{"compound": "Hf0.5Zr0.5O2:(Sc,Ta) in the polar Pca2₁ phase, on 3.12% and 3.12% of cation sites respectively", "system": "zero pressure, single Hf15Zr15ScTaO64 SQS realization, uniform (no nucleation or domain walls) switching via Pbcm with through-plane O displacement past the cations", "method": "DFT (LDA)", "remark": "the same calculation in r2SCAN+rVV10 missed its lab check; real films switch at far lower fields", "ideal coercive field from the steepest point of the switching energy profile, forward [MV/cm]": 16.7, "intrinsic coercive field from the maximum slope of the switching path, backward [MV/cm]": 16.5}
{"compound": "polar orthorhombic (Pca21) Hf0.5Zr0.5O2 with Nd on 12.5% of the cation sites and compensating vacancies on 3.12% of the O sites", "system": "zero pressure, single Hf14Zr14Nd4O62 SQS realization, uniform (no nucleation or domain walls) switching via Pbcm with through-plane O displacement past the cations", "method": "DFT (LDA)", "remark": "the same calculation in r2SCAN+rVV10 missed its lab check; real films switch at far lower fields", "ideal coercive field from the steepest point of the switching energy profile, forward [MV/cm]": 19.8, "intrinsic coercive field from the maximum slope of the switching path, backward [MV/cm]": 30.0}
{"compound": "polar o-phase (Pca21) HfO2 containing uncompensated O vacancies at a site concentration of 3.12%", "system": "(111) film at -2% biaxial strain, Hf32O62 cell, uniform polarization reversal with oxygen crossing the cation planes, through Pbcm", "method": "DFT-r2SCAN", "remark": "the same calculation in r2SCAN+rVV10 missed its lab check; real films switch at far lower fields", "ideal coercive field from the steepest point of the switching energy profile, forward [MV/cm]": 16.2, "intrinsic coercive field from the maximum slope of the switching path, backward [MV/cm]": 16.2}
{"compound": "polar orthorhombic HfO2 (space group Pca2_1) with 12.5% of the cations replaced by La and 6.25% of the anions replaced by F", "system": "zero pressure, single Hf28La4O60F4 SQS realization, uniform (no nucleation or domain walls) switching via Pbcm with through-plane O displacement past the cations", "method": "DFT-PBEsol", "remark": "the same calculation in r2SCAN+rVV10 missed its lab check; real films switch at far lower fields", "ideal coercive field from the steepest point of the switching energy profile, forward [MV/cm]": 17.3, "intrinsic coercive field from the maximum slope of the switching path, backward [MV/cm]": 15.7}
{"compound": "wz-AlN:Zn,V with 4.17% Zn and 2.08% V as percentages of all cation sites", "system": "fully relaxed, one Al45Zn2VN48 SQS, uniform switching through the layered hexagonal (P6_3/mmc) structure", "method": "DFT (LDA)", "remark": "the same calculation in r2SCAN+rVV10 missed its lab check; real films switch at far lower fields", "ideal coercive field from the steepest point of the switching energy profile, forward [MV/cm]": 26.0, "intrinsic coercive field from the maximum slope of the switching path, backward [MV/cm]": 26.0}
{"compound": "polar orthorhombic (Pca21) Hf0.5Zr0.5O2 with Y on 6.25% of the cation sites and compensating vacancies on 1.56% of the O sites", "system": "unstressed, a single quasi-random Hf15Zr15Y2O63 supercell, uniform P reversal in which polar and spacer layers trade places", "method": "DFT-r2SCAN", "remark": "the same calculation in r2SCAN+rVV10 missed its lab check; real films switch at far lower fields", "ideal coercive field from the steepest point of the switching energy profile, forward [MV/cm]": 10.7, "intrinsic coercive field from the maximum slope of the switching path, backward [MV/cm]": 8.5}
{"compound": "wz-AlN:Zn,Ti with 16.7% Zn and 16.7% Ti as percentages of all cation sites", "system": "fully relaxed, one Al32Zn8Ti8N48 SQS, uniform switching through the layered hexagonal (P6_3/mmc) structure", "method": "DFT-PBEsol", "remark": "the same calculation in r2SCAN+rVV10 missed its lab check; real films switch at far lower fields", "ideal coercive field from the steepest point of the switching energy profile, forward [MV/cm]": 17.6, "intrinsic coercive field from the maximum slope of the switching path, backward [MV/cm]": 17.2}
{"compound": "polar orthorhombic (Pca21) HfO2 with Al on 6.25% of the cation sites and Nb on 6.25% of the cation sites", "system": "stress-free, one quasi-random Hf28Al2Nb2O64 cell, uniform polarization reversal through the tetragonal structure", "method": "DFT-PBEsol", "remark": "the same calculation in r2SCAN+rVV10 missed its lab check; the tetragonal structure is distorted; real films switch at far lower fields", "ideal coercive field from the steepest point of the switching energy profile, forward [MV/cm]": 11.8, "intrinsic coercive field from the maximum slope of the switching path, backward [MV/cm]": 12.9}
{"compound": "polar orthorhombic (Pca21) ZrO2 with Gd on 6.25% of the cation sites and compensating vacancies on 1.56% of the O sites", "system": "(111) layer under equibiaxial strain of +1%, one Zr30Gd2O63 special quasi-random cell, domain-wall-free switching through Pbcm with oxygen displaced across the cation layers", "method": "DFT-r2SCAN", "remark": "the same calculation in r2SCAN+rVV10 missed its lab check; real films switch at far lower fields", "ideal coercive field from the steepest point of the switching energy profile, forward [MV/cm]": 16.1, "intrinsic coercive field from the maximum slope of the switching path, backward [MV/cm]": 15.2}
{"compound": "polar orthorhombic (space group No. 29) Hf0.5Zr0.5O2 with Si on 6.25% of cation sites and uncompensated V_O on 3.12% of the O sublattice", "system": "unstressed, a single quasi-random Hf15Zr15Si2O62 supercell, uniform P reversal in which polar and spacer layers trade places", "method": "r²SCAN+rVV10", "remark": "this method missed its lab check; the polar phase is strongly distorted; real films switch at far lower fields", "ideal coercive field from the steepest point of the switching energy profile, forward [MV/cm]": 18.9, "intrinsic coercive field from the maximum slope of the switching path, backward [MV/cm]": 5.0}
{"compound": "ZrO2:Ce (Pca2₁, Ce on 6.25% of cation sites)", "system": "(111) layer under equibiaxial strain of +3%, one Zr30Ce2O64 special quasi-random cell, domain-wall-free switching through Pbcm with oxygen displaced across the cation layers", "method": "DFT (LDA)", "remark": "the same calculation in r2SCAN+rVV10 missed its lab check; real films switch at far lower fields", "ideal coercive field from the steepest point of the switching energy profile, forward [MV/cm]": 16.3, "intrinsic coercive field from the maximum slope of the switching path, backward [MV/cm]": 16.5}
{"compound": "polar orthorhombic (space group No. 29) HfO2 with Si on 3.12% of cation sites and uncompensated V_O on 1.56% of the O sublattice", "system": "zero pressure, single Hf31SiO63 SQS realization, uniform (no nucleation or domain walls) switching via Pbcm with through-plane O displacement past the cations", "method": "DFT-r2SCAN", "remark": "the same calculation in r2SCAN+rVV10 missed its lab check; real films switch at far lower fields", "ideal coercive field from the steepest point of the switching energy profile, forward [MV/cm]": 19.5, "intrinsic coercive field from the maximum slope of the switching path, backward [MV/cm]": 20.2}